First-principles data

At the transition-state theory on optB88-vdW//r2SCAN+rVV10 level, bis(cyclopentadienyl)nickel adsorbed on a full inhibitor layer of aniline (bound by aniline → C6H6N* + ½ H2; 1.9 per nm²), less one molecule per cell, on bare ruthenium(0001) (1.57 nm² supercell, gas pressure 10 Pa) (remark: not checked against measurements; with estimated vibrations) shows a log10 of the equilibrium fractional coverage by the intact molecule, ignoring reactions (250 °C) of 0.0.

According to transition-state theory on r2SCAN+rVV10, bis(cyclopentadienyl)ruthenium adsorbed on bare iridium(111) (simulation cell cross-section 1.02 nm²) (remark: crowded by its periodic images; the adsorbed molecule has a nearly broken bond) has a Arrhenius activation energy of molecular desorption (250 °C) of 2.42 eV, a log10 of the prefactor of molecular desorption in s⁻¹ (250 °C) of 18.2, a log10 of the rate constant of molecular desorption in s⁻¹ (150 °C) of -10.7, a log10 of the rate constant of molecular desorption in s⁻¹ (250 °C) of -5.1, a log10 of the rate constant of molecular desorption in s⁻¹ (350 °C) of -1.4 and a log10 of the rate constant of molecular desorption in s⁻¹ (450 °C) of 1.3.

At the transition-state theory on ωB97M-V//r2SCAN+rVV10 level, the reaction MoOF3* + H2 → MoHOF2* + HF on amorphous Ta2O5 at 4.7 OH per nm² with surface O-MoOF3* formed via O-H* + MoOF4 → O-MoOF3* + HF (1.27 nm² supercell, gas pressure 10 Pa) (remark: not checked against measurements; an unconfirmed saddle; one patch of a glass that a learned potential made; the precursor's own reaction is doubtful; the slab has a lower form; with estimated vibrations) shows a log10 of the net rate per site in s⁻¹, ignoring competing reactions (150 °C) of -12.2, a log10 of the net rate per site in s⁻¹, ignoring competing reactions (250 °C) of -9.3, a log10 of the net rate per site in s⁻¹, ignoring competing reactions (350 °C) of -7.3 and a log10 of the net rate per site in s⁻¹, ignoring competing reactions (450 °C) of -5.9.

According to optB88-vdW//r2SCAN+rVV10, the reaction [C2H6N]* + Ru(EtCp)2 → EtCp* + [C2H6N]Ru(EtCp) (Ru(EtCp)2 = bis(ethylcyclopentadienyl)ruthenium) at a full inhibitor layer of (dimethylamino)trimethylsilane (bound by SiMe3(NMe2) → SiC3H9* + C2H6N*; 1.2 per nm²) on W(110) + (2×1)-O(3-fold hollow) at θ = 1/2 (simulation cell cross-section 1.70 nm²) (remark: not checked against measurements; an inhibitor lifts off the surface, over an unknown barrier; from a constrained structure, not a true saddle) has a transition-state energy (relative to the separated reactants) of 2.46 eV and an activation barrier (from the adsorbed state) of 3.76 eV.